First-principles data

crystal, symmetry, system, method, remark, result
low quartz (SiO₂), -, "Na–Hf defect pair (Naᵢ–Hf_Si), charge 0, spin 1/2, about C1 symmetry, nucleus: Hf with 4 O at 1.95 to 2.03 Å, part of the defect and with the most spin", HSE06, "hardly checked against measurements for such a metal; this charge is never the stable one; the orbital term is left out, and may be large; the isotropic part lacks core polarization", Hf-177 isotropic HFCC 654 MHz; axial part (A∥ − A_iso)/2 of the ¹⁷⁷Hf hyperfine tensor 4.38 MHz
Co-doped Σ3 (112)[1-10] symmetric tilt grain boundary of fcc Cu, -, "occupying Cu lattice sites, 1.6 solutes per nm²", r2SCAN + Landauer transport, this method missed its lab check on pure metals' clean boundaries; the solute hardly binds there; the solute's site lies off the boundary plane; the functionals differ widely on the added resistance; what a magnetic solute adds depends strongly on the functional; may not be converged, added area-specific resistance vs. the undoped boundary 0.029 fΩ m²; specific resistance 0.134 fΩ m²; R̄ 13.1 %; Landauer G/A 0.9785 ×10¹⁵ S/m²
"Ir(111) with 0.25 ML of O in fcc hollows, (2×2)", -, "band of the antisymmetric C-H stretch of CH2 bonded to C and Ir (one mode per cell) at the reacting site after the step Ru(EtCp)2 → C14H17Ru* + H* (Ru(EtCp)2 dissociates at a C-H bond of an ethyl's CH3), computational cell 1.0 nm² in area", r2SCAN+rVV10, such values missed their lab check in r2SCAN+rVV10; the product may have lower forms, "harmonic frequency 3065 cm^-1; anharmonic wavenumber estimated from a Morse potential 2931 cm^-1; harmonic freq. (deuterated, H → D) 2272 cm^-1"
TaP, I4₁md, "suspended (001)-oriented film, 1.14 nm in thickness,, 8 atomic layers thick, inequivalent surfaces, Ta-terminated top covered by an ordered oxygen overlayer at 9 atoms nm⁻²", r²SCAN, -, adsorption height of O relative to the highest film atom 1.06 Å; minimum distance between adsorbed O and its nearest Ta neighbor 1.97 Å
the reaction Al(CH3)2F* → Al(CH3)2* + F* on Pt(111), -, -, r2SCAN+rVV10//rev-vdW-DF2, "the same calculation in rev-vdW-DF2 missed its lab check; the barrier may be far too high, as the path may not begin at the reactant's lowest pose; a reactant or product has no intact minimum", ETS relative to the gas-phase reactant -1.14 eV
"zinc- and titanium-codoped wurtzite GaN, with 8.33% and 8.33% of cation sites occupied, respectively", -, "(0001) film, equibiaxial strain -2%, one SQS realization (Ga₄₀Zn₄Ti₄N₄₈), lowest unconstrained path found for polarization switching in 48 f.u.", HSE06 on r2SCAN+rVV10 geometries, not checked against measurements, polarization switching barrier 106.1 meV per formula unit
amorphous oxide with a metal composition of In:Ga:Zn = 2:1:3, -, "In atom (neighbours O at 2.02, 2.03, 2.18, 2.22 and 2.28 Å; nearest metal In at 3.23 Å; 2.66 Å from the defect) at interstitial H (charge +1; as a hydroxyl; nearest metals Zn at 2.4 Å, In at 2.7 Å, In at 2.7 Å, Zn at 2.9 Å and Zn at 3.0 Å)", HSE06 ΔSCF on r2SCAN geometries, "not checked against measurements; a learned potential made the glass; without the cell's charged background, about 0.2 eV higher per unit of positive charge", ΔBE(In 3d) relative to the In mean in the defect-free film 0.11 eV
third transition state in the aqueous cleavage of the Si-O bond of SiF3-OHf(OH)3 (a cluster model of a silicate of Hf) by acid hydrolysis with H3O⁺, -, "3 further explicit waters, etchant at 1 mol/L, associative path; at this point: Si-O breaks", ωB97M-V/SMD//B3LYP-D4, -, Wiberg bond index of the Si–O bond to the leaving group 0.14; intrinsic atomic orbital (IAO) charge on the Si center 2.08 e; charge of the departing O atom in the intrinsic atomic orbital basis -0.82 e
MgZn7Se8, F-43m, "Mn on Zn's site, an ordered alloy, on the 4b site with 4 Se neighbours at a mean 2.47 Å, with the pure elements as reservoirs", rev-vdW-DF2 with HSE06 band edges, not checked against measurements, defect formation energy E^f for a mid-gap Fermi level 0.61 eV; defect charge state q (EF at midgap) 0.00 e
nitrided SiO₂ film on the polar 4H-SiC surfaces, -, "O vacancy (charge +2; 5.4 Å into the amorphous SiO2 from the interface at the C face (000-1) of 4H-SiC; nearest its centre are Si at 2.5 Å, O at 2.5 Å and O at 2.5 Å) in a stack", PBEsol on HSE06 geometries, atoms' shifts narrowly missed their lab check; one small model of the interface; not converged with the cell's size, "initial-state O 1s binding energy shift due to the defect, for a single atom 4.0 Å from the defect centre 0.25 eV; initial-state Si 2p binding energy shift due to the defect, for a single atom 4.1 Å from the defect centre 0.40 eV; initial-state O 1s binding energy shift due to the defect, for a single atom 4.1 Å from the defect centre -0.08 eV; initial-state O 1s binding energy shift due to the defect, for a single atom 4.2 Å from the defect centre 2.61 eV"
wurtzite ZnO, P6₃mc, "Li–Cu defect pair (Liᵢ–Cu_Zn), charge +1, spin 1/2, about C1 symmetry, nucleus: Cu with 4 O at 1.87 to 2.29 Å and 1 Li at 2.41 Å, part of the defect and with the most spin", r2SCAN on HSE06 geometries, not checked against measurements, nuclear quadrupole coupling constant e²qQ/h of ⁶³Cu 73.6 MHz
transition state for diffusion of Si into the stepped Mo(321) surface, -, "1.8 silicon atoms per square nanometre, between its most stable site on the surface and its most stable site 2.15 to 4.3 Å down", rev-vdW-DF2, "a whole plane shifted sideways, so it may depend on the slab's size; the saddle leads to a state with a displaced host atom", signed vertical distance of Si above the clean slab's top atoms -4.82 Å; minimum Si–Mo interatomic distance 2.19 Å; Bader charge on Si 0.00 e
4-layer GaSe stack with AbbA BaaB AccA CaaC stacking, -, "stacking sequence read from the bottom up, capital letters denote anions", HSE06-D3(BJ) on r2SCAN+rVV10 geometries, not checked against measurements, electrostatic potential of the top vacuum region relative to the bottom one -15.8 mV; vertical 2D polarization (up is positive) -0.140 pC/m
fluorinated m-HfO₂(-111) at a coverage of 18.3 F atoms nm⁻², -, "Al atom (bonded to O and 2 C, and to F of the surface) of intact adsorbed AlMe2(OiPr), θ = 0.76 nm⁻²", r2SCAN ΔSCF on r2SCAN+rVV10 geometries, "its lab check passed, but had no case like this; the surface is metastable, as it has a lower form; its calibration, in a metal, may not carry over; a bond of the surface opens", "Al 2p3/2 binding energy (referenced to the vacuum level of the adsorbate-free surface, calibrated to one measured line) 80.30 eV"
wurtzite AlN, P6₃mc, "O–Li defect pair (O_N–Li_Al), spin-1/2 center with charge 0, near-Cs symmetry", DD-PBE0 on HSE06 geometries, -, total spin population on the Al atoms 0.00 electrons; total spin population on the Li atoms 0.02 electrons; total spin population on the N atoms 0.97 electrons; total spin population on the O atoms 0.00 electrons
a-Al₂O₃/a-InGaZnO₄ stack, -, added Cl atom (bonded to 2 Al at 2.36 to 2.42 Å with an angle of 109°; 0.3 Å into the amorphous Al2O3 from the interface) at an O vacancy with added 2 Cl (charge 0; 0.4 Å into the amorphous InGaZnO4 from the interface) in a stack, HSE06, one small model of the interface; includes a wider rearrangement of the stack, "chlorine partial atomic charge (IAO scheme, ground state) -0.17 e"